DFT results

1. wurtzite BeO with 41.7% Zn on the cation sublattice, stress-free, one quasi-random Be28Zn20O48 cell, single domain: r2SCAN (remark: not checked against measurements) d33,f piezo coefficient of a clamped thin film (c-axis direction) 2.41 pm/V
2. wurtzite AlN with 4.17% B on the cation sublattice, (0001) film at -3% biaxial strain, one quasi-random Al46B2N48 cell, single domain: PBEsol (remark: the same calculation in r2SCAN+rVV10 missed its lab check) effective thin-film piezoelectric coefficient d33,f (substrate-clamped, along the surface normal) 2.26 pm/V